{"formula": "V₂SnHf₂Se₁₀", "sg": "P3̄m1", "xc": "r²SCAN+rVV10", "DOS near EF (about ±0.4 eV) [states/eV per atom]": 0.334, "spin polarization around the Fermi energy [%]": 71.91, "highest spin moment of any atom [Bohr magnetons]": 1.500}
{"formula": "WCo₂Ge₃", "sg": "P4̄m2", "case": "in the Co₂WSi₃ lattice", "xc": "MACE-MPA-0 (machine-learned potential)", "B0 [GPa]": 272}